Formula; Symmetry; System; Functional; Hole mobility at 600 K (AMSET) [cm² V⁻¹ s⁻¹]; μh (AMSET, 600 K, second-best axis) [cm² V⁻¹ s⁻¹]; Fraction of hole scattering due to polar phonons in the pure crystal at 600 K [%]; 1/τ_POP (holes, pure crystal, 600 K) [per ps]; AMSET carrier mobility at a p-type doping level of 10¹⁹ cm⁻³ and T = 600 K [cm² V⁻¹ s⁻¹]; p-type conductivity at p = 10¹⁹ cm⁻³ and 600 K (AMSET) [S/cm]
InSbSi2Te6; R3, #146; temperature: 600, bands: hse06, carriers: holes, doping: 19; AMSET without the carriers' screening of phonons (r2SCAN's bands fitted to HSE06's, with spin-orbit coupling); 8; 9; 88; 190.4; 7; 11
YBiTe3 (yttrium bismuth telluride); Fddd, #70; temperature: 600, bands: hse06, carriers: holes, doping: 19; AMSET without the carriers' screening of phonons (r2SCAN's bands fitted to HSE06's, with spin-orbit coupling); 27; 26; 99; 166.6; 25; 41
NaCu2AsSe4; I-42m; temperature: 600, bands: hse06, carriers: holes, doping: 19; AMSET without the carriers' screening of phonons (r2SCAN's bands fitted to HSE06's, with spin-orbit coupling); 17; 16; 91; 104.8; 15; 24
AgCu2VSe4 (silver copper vanadium selenide); P-42m, #111; temperature: 600, bands: hse06, carriers: holes, doping: 19; AMSET without the carriers' screening of phonons (r2SCAN's bands fitted to HSE06's, with spin-orbit coupling); 46; 35; 87; 42.2; 28; 44
WMoTe4; Pmma; temperature: 600, bands: hse06, carriers: holes, doping: 19; AMSET without the carriers' screening of phonons (r2SCAN's bands fitted to HSE06's, with spin-orbit coupling); 146; 215; 91; 14.4; 73; 117
Cu2TiSe3; Pmmn; temperature: 600, bands: hse06, carriers: holes, doping: 19; AMSET without the carriers' screening of phonons (r2SCAN's bands fitted to HSE06's, with spin-orbit coupling); 29; 5; 82; 56.2; 17; 28
Rb2LiSb (rubidium lithium antimonide); P6_3/mmc, #194; temperature: 600, bands: hse06, carriers: holes, doping: 19; AMSET without the carriers' screening of phonons (r2SCAN's bands fitted to HSE06's, with spin-orbit coupling); 6; 7; 98; 295.9; 5; 8
AgCuHgSiTe4; I-4, #82; temperature: 600, bands: hse06, carriers: holes, doping: 19; AMSET without the carriers' screening of phonons (r2SCAN's bands fitted to HSE06's, with spin-orbit coupling); 43; 40; 94; 80.0; 37; 60
CdSbAs; I2_12_12_1, #24; temperature: 600, bands: hse06, carriers: holes, doping: 19; AMSET without the carriers' screening of phonons (r2SCAN's bands fitted to HSE06's, with spin-orbit coupling); 85; 114; 98; 64.7; 72; 115
BaCdPbP2 (barium cadmium lead phosphide); R-3m, #166; temperature: 600, bands: hse06, carriers: holes, doping: 19; AMSET without the carriers' screening of phonons (r2SCAN's bands fitted to HSE06's, with spin-orbit coupling); 28; 24; 99; 103.0; 25; 40
Cu3Au3Ta2Se8 (copper gold tantalum selenide); R3m, #160; temperature: 600, bands: hse06, carriers: holes, doping: 19; AMSET without the carriers' screening of phonons (r2SCAN's bands fitted to HSE06's, with spin-orbit coupling); 39; 42; 90; 47.6; 24; 38
KGaSb4 (potassium gallium antimonide); Pnma, #62; temperature: 600, bands: hse06, carriers: holes, doping: 19; AMSET without the carriers' screening of phonons (r2SCAN's bands fitted to HSE06's, with spin-orbit coupling); 46; 39; 89; 59.0; 34; 54
MgCdSe4; P21/c; temperature: 600, bands: hse06, carriers: holes, doping: 19; AMSET without the carriers' screening of phonons (r2SCAN's bands fitted to HSE06's, with spin-orbit coupling); 18; 19; 99; 179.3; 16; 26
Hg2GeTe4; I-4, #82; temperature: 600, bands: hse06, carriers: holes, doping: 19; AMSET without the carriers' screening of phonons (r2SCAN's bands fitted to HSE06's, with spin-orbit coupling); 40; 40; 93; 89.9; 35; 56
LiTlTe2 (lithium thallium telluride); I-42d, #122; temperature: 600, bands: hse06, carriers: holes, doping: 19; AMSET without the carriers' screening of phonons (r2SCAN's bands fitted to HSE06's, with spin-orbit coupling); 15; 15; 95; 167.5; 14; 23
CdAlSbSe; R3m, #160; temperature: 600, bands: hse06, carriers: holes, doping: 19; AMSET without the carriers' screening of phonons (r2SCAN's bands fitted to HSE06's, with spin-orbit coupling); 65; 94; 93; 69.3; 46; 74
NaCuIn2Te4 (sodium copper indium telluride); I-4, #82; temperature: 600, bands: hse06, carriers: holes, doping: 19; AMSET without the carriers' screening of phonons (r2SCAN's bands fitted to HSE06's, with spin-orbit coupling); 24; 23; 95; 93.6; 20; 33
ordered Hg0.5Cd0.5Te; I-42d, #122; temperature: 600, bands: hse06, carriers: holes, doping: 19; AMSET without the carriers' screening of phonons (r2SCAN's bands fitted to HSE06's, with spin-orbit coupling); 26; 25; 93; 122.2; 24; 39
Au2InGaTe4; I222; temperature: 600, bands: hse06, carriers: holes, doping: 19; AMSET without the carriers' screening of phonons (r2SCAN's bands fitted to HSE06's, with spin-orbit coupling); 13; 9; 76; 97.4; 10; 17
ordered Mg0.8Cd0.2Sb2; I4_1, #80; temperature: 600, bands: hse06, carriers: holes, doping: 19; AMSET without the carriers' screening of phonons (r2SCAN's bands fitted to HSE06's, with spin-orbit coupling); 43; 43; 89; 59.9; 34; 54
chalcopyrite MgSnSb2; -; temperature: 600, bands: hse06, carriers: holes, doping: 19; AMSET without the carriers' screening of phonons (r2SCAN's bands fitted to HSE06's, with spin-orbit coupling); 116; 111; 86; 30.2; 79; 127
TlAu2InTe4 (thallium gold indium telluride); I222, #23; temperature: 600, bands: hse06, carriers: holes, doping: 19; AMSET without the carriers' screening of phonons (r2SCAN's bands fitted to HSE06's, with spin-orbit coupling); 14; 10; 86; 95.8; 12; 19
Cu3TaTe4; P-43m; temperature: 600, bands: hse06, carriers: holes, doping: 19; AMSET without the carriers' screening of phonons (r2SCAN's bands fitted to HSE06's, with spin-orbit coupling); 200; 200; 87; 13.6; 99; 158